Computed values

crystal & case & functional & remark & result \\
\hline
InGaZnO4 (amorphous, quench rate = 270 K/ps) & 11 O atoms (those within 4 Å of the defect) at an O vacancy (charge 0; the missing O was bonded to 1 In, 1 Ga and 2 Zn; nearest metals In at 1.6 Å, Zn at 1.8 Å, Ga at 2.3 Å, Zn at 2.8 Å and Ga at 3.4 Å) & r2SCAN & not checked against measurements; a learned potential made the glass & initial-state contribution to the mean oxygen 1s binding-energy shift from the same atoms in the absence of the defect 0.01 eV \\
amorphous SiO2 with an amorphous Hf0.5Zr0.5O2 overlayer & model's 6 O atoms bonded to three Hf in the amorphous Hf0.5Zr0.5O2 in a stack & PBEsol on HSE06 geometries & atoms' shifts narrowly missed their lab check; one small model of the interface & mean initial-state ΔBE(O 1s) relative to the a-Hf0.5Zr0.5O2 interior average -0.11 eV; minimum O 1s binding energy shift without final-state screening, measured from the average line inside the amorphous Hf0.5Zr0.5O2 -0.45 eV; highest O 1s core-level BE shift excluding final-state effects, referenced to the mean line inside the amorphous Hf0.5Zr0.5O2 0.09 eV \\